Calculated properties

vdW-DF2 run on CH3 adsorbed on Ru(0001) bearing a monolayer H overlayer in fcc hollows, adsorbed without dissociation, 0.99/nm² (remark: at best metastable, as a reacted form is lower in r2SCAN+rVV10) finished: shortest adsorbate–surface C–Ru distance = 2.27 Å